Computed values

monoclinic O2Zr [P2_1/c], Cl_O–H_i pair, defect charge 0, O site with CN = 3, host d(O–Zr) = 2.05–2.16 Å / r2SCAN meta-GGA / Bader partial charge q on one oxygen atom lying 3.8 Å from the defect center -1.30 e / Bader partial charge q on one zirconium atom lying 4.1 Å from the defect center 2.66 e / mean Bader charge per atom for 2 O atoms lying 4.4 Å from the defect center -1.35 e / Bader partial charge q on one zirconium atom lying 4.8 Å from the defect center 2.66 e
low-density amorphous structure of InGaZnO4 at 5.24 grams per cubic centimetre, O atom (bonded to 1 In, 1 Ga and 1 Zn; 3.17 Å from the defect) at interstitial H (charge -1; as H on metal; nearest metals Ga at 1.5 Å, Ga at 2.8 Å, Zn at 3.0 Å, Ga at 3.1 Å and Zn at 3.7 Å) / LAK on r2SCAN geometries (remark: such values missed their lab check; a learned potential made the glass; usually not the lowest form at this charge) / ¹⁷O quadrupole coupling C_Q (eQV_zz/h) 4.02 MHz
clean (0001) surface of ruthenium, F atom (bonded to 2 Ru of the surface) of reacted NF3 (split into N (on Ru) and 3 × F (on Ru)), adsorbed at an areal density of 0.99/nm² / r2SCAN ΔSCF on r2SCAN+rVV10 geometries (remark: its lab check passed, but had no case like this; other products may be lower) / BE(F 1s) relative to the Fermi edge with single-line experimental calibration 682.78 eV
gaseous Ge(OH)(Me-amd), name: (N,N'-dimethylacetamidinato)(hydroxo)germanium / ωB97M-V//ωB97X-D3(BJ) / Ge 4p component of the MO hosting the attached electron after anion rearrangement 86 % / O 2p component of the MO hosting the attached electron after anion rearrangement 6 % / ⟨r²⟩^(1/2) of the extra electron's orbital in the rearranged anion 2.1 angstrom
sinoite (N2OSi2), Va_Si, charge +1, spin 1/2, about C1 symmetry, nucleus: Si with 1 O at 1.62 Å and 3 N at 1.71 to 1.74 Å, 3.49 Å from the atom with the most spin / PBEsol on HSE06 geometries (remark: the state is in doubt) / integrated spin magnetization in the atom's Voronoi volume 0.002 electrons
the gas-phase reaction AsH2(OtBu) → AsH + tBuOH / ωB97M(2)//PBE0-D3(BJ) (remark: not checked against measurements; the products need a change of spin) / single-step barrier height in enthalpy at 298 K 204.2 kJ/mol
CH3O* → CH3* + O* on the Si-terminated CoSi2(111) surface / RPBE//rev-vdW-DF2 / activation energy (Ea) relative to the adsorbed reactant state 1.89 eV
cubic NZr, Mg_Zr / DFT (PBEsol) (remark: not checked against measurements) / elastic dipole P, with Pij = P δij (positive for expansion of the host) -4.0 eV